First-principles data

compound & space group & system & theory & result \\
\hline
Cu3Sn (11-20) & P63/mmc & 8.2 Å thin film & HSE06 & electron work function 4.32 eV \\
Ba3FeBi2O9 & P-3m1 & - & PBEsol & density of electronic states g(E) within roughly 0.4 eV on either side of the Fermi level 0.191 states/eV per atom; spin polarization around the Fermi energy -43.96 %; largest atomic spin magnetic moment 2.649 μB \\